B3LYP-D4/C-PCM with no outer waters run on aqueous-phase [Sn(C2H6O7P2)(OH)2(H2O)2], octahedral, singlet, ligand bound by 2 phosphoryl O, protonated at alcohol O and phosphoryl O ×2; ligand, in any protonation state: 1-hydroxyethane-1,1-diphosphonate finished: shortest bond length from Sn to the ligand's phosphoryl O = 2.083 Å, longest bond length from Sn to the ligand's phosphoryl O = 2.094 Å, shortest bond distance r(Sn–OH) = 1.990 Å, largest Sn–O(hydroxido) bond distance = 2.032 Å, shortest Sn–OH2 bond length = 2.179 Å, longest Sn–O(H2O) bond = 2.195 Å